Ca5As4P4 (C2/m) | DFT (LDA) | volume 22.6 A^3/atom
Be$_2$ZnTe$_3$(010) surface (Cc, #9), 12.2 Å film | hybrid DFT (HSE06) | surface energy γ 0.36 J/m^2
L10 VIr(101) surface (P4/mmm, #123), 4.4 Å film | PBEsol+DMFT | theoretical band gap 0.00 eV
Ga$_5$NP$_4$ (I$\bar{4}$, #82) | MACE-MPA-0+D3(BJ) (machine-learned potential) | E$_{form}$ -0.37 eV atom⁻¹